| crystal | space group | case | theory | result |
|---|---|---|---|---|
| Co15Ga16Sn | No. 225 | - | r2SCAN | modulus of rigidity (G) 66 GPa; E 176 GPa |
| W24N47Cl | No. 5 | - | r²SCANh | net magnetization 0.0 μ_B/atom |
| (201) MgTi3N4 surface | No. 65 | - | r2SCAN | ΔE_ads of undissociated CH4 at the r²SCAN level -0.10 eV |
| (213) NbV3Re4 surface | No. 139 | - | r2SCAN | surface energy γ 3.6 J/m² |
| PbSbF7 | No. 4 | - | HSE06 | calculated band-gap energy 4.9 eV |
| Zn3In3GaAl3SnSbN12 | P1 | - | r²SCAN+rVV10 | ΔEf -0.5 eV per atom |
| LiTlCuInS4 | No. 82 | neutral vacant copper site, Cu-rich | r2SCAN | energy of formation 1.3 eV |
| Zr3Si4Se | No. 119 | - | r2SCAN | bulk modulus B0 125 GPa |
| CaZnGa4O8 | No. 216 | - | r2SCAN | volume per atom 11 Å³/atom |
| Ca3CuAu6Ge4 | Imm2 | (010) surface | r2SCAN | surface energy γ 0.9 J/m² |
| Cd4Te3S | No. 160 | - | r²SCAN+rVV10 | bulk modulus B0 46 GPa |
| CaLu2ZrSeS5 | No. 8 | - | r2SCAN | ΔEf -2.2 eV per atom |